Calculated properties

CaAl$_{2}$SiSn [P3m1] by DFT (PBEsol) -> elastic constant C$_{33}$ 79.98 GPa, elastic constant C$_{44}$ 23.71 GPa, polarization-averaged intraband plasma energy 2.843 eV, ħω_p,ab 3.273 eV, free-carrier plasma energy in the c direction 1.680 eV, direction-averaged ρλ 36.93 10⁻¹⁶ Ω m²
rubidium lead iridium hydride RbPbIrH$_{6}$ [F$\bar{4}$3m] by vdW-DF-cx -> conduction-band effective mass 0.59 mₑ
Cu$_{2}$SrBaS$_{2}$F$_{2}$ [P4mm] by DFT (PBEsol) (remark: without LO-TO splitting) -> highest phonon wavenumber at q = 0 (without LO–TO splitting) 306 cm^-1
kotulskite (PdTe) [P63/mmc] by PBEsol+DMFT -> largest long-lived d-shell local moment in the paramagnetic state 0.031 μ_B, maximum equal-time d-shell moment 0.747 μ_B, quasiparticle mass enhancement 1/Z 1.032
CaK$_{2}$IBr$_{3}$ [Cm], +3% uniaxial deformation along [010], cell otherwise fixed by r2SCAN meta-GGA -> mean nearest-neighbour (NN) spacing 3.072 angstrom, shortest center-to-vertex distance in the I coordination polyhedron 3.112 angstrom, longest I–neighbour distance in the first coordination sphere 3.112 angstrom
titanium tantalum copper carbide TiTaCuC [R3m], cell parameters taken from TiTaAuC by TM -> calculated electronic band gap 0.00 eV
BaSiF6 [R-3m], +3% uniaxial strain along [0001] by HISS -> lowest ω$_{opt}$(Γ) (< 0 if imaginary) 30.64 cm^-1
Pt-Ag-Au compound Pt$_{2}$AgAu [P2/m], +2% (001) biaxial strain by DFT (PBEsol) (remark: doubtful) -> energy difference ΔE with respect to the unstrained lattice 12.85 meV atom⁻¹